{"compound": "PbMg7PdSn15O40", "space_group": "Pm", "method": "HSE06 hybrid DFT", "cell volume per atom [Å³/atom]": 13.1}